[r2SCAN] InGaN2 [I-42d, tetragonal] (remark: signs depend on the cell's orientation): piezoelectric stress coefficient (e14) = 0.51 C/m², piezoelectric stress coefficient (e36) = 0.59 C/m²
[r2SCAN] SiPN3 [Cc, monoclinic] (remark: signs depend on the cell's orientation): piezoelectric stress coefficient (e31) = -0.02 C/m², piezoelectric stress coefficient (e32) = -0.43 C/m², piezoelectric stress coefficient (e33) = -0.07 C/m², piezoelectric stress coefficient (e35) = 0.03 C/m²
[r2SCAN] ScIn(PO4)2 [I-4m2, tetragonal] (remark: signs depend on the cell's orientation): piezoelectric stress coefficient (e15) = -0.26 C/m², piezoelectric stress coefficient (e31) = -0.02 C/m²
[PBEsol+U] BiFeO3 [R3m, rhombohedral] (remark: signs depend on the cell's orientation): piezoelectric stress coefficient (e15) = 3.45 C/m², piezoelectric stress coefficient (e22) = -1.15 C/m², piezoelectric stress coefficient (e31) = 1.87 C/m², piezoelectric stress coefficient (e33) = 1.75 C/m²
[r2SCAN] MgTa2S4 [Imm2] (remark: signs depend on the cell's orientation): piezoelectric stress coefficient (e15) = -0.09 C/m², piezoelectric stress coefficient (e24) = -0.14 C/m², piezoelectric stress coefficient (e31) = -0.24 C/m², piezoelectric stress coefficient (e32) = -0.08 C/m², piezoelectric stress coefficient (e33) = 0.07 C/m²
[r2SCAN] Nb2Co2InSb [I-42d, tetragonal] (remark: signs depend on the cell's orientation): piezoelectric stress coefficient (e14) = 1.53 C/m², piezoelectric stress coefficient (e36) = 1.52 C/m²
[r2SCAN+rVV10 and r2SCAN] ZrSeS [P3m1] (remark: signs depend on the cell's orientation): piezoelectric stress coefficient (e15) = -0.07 C/m², piezoelectric stress coefficient (e22) = -0.27 C/m², piezoelectric stress coefficient (e31) = -0.07 C/m², piezoelectric stress coefficient (e33) = -0.01 C/m²
[r2SCAN] Nd2AlO3N [I4mm, tetragonal] (remark: signs depend on the cell's orientation): piezoelectric stress coefficient (e15) = 0.64 C/m², piezoelectric stress coefficient (e31) = -0.17 C/m², piezoelectric stress coefficient (e33) = 1.93 C/m²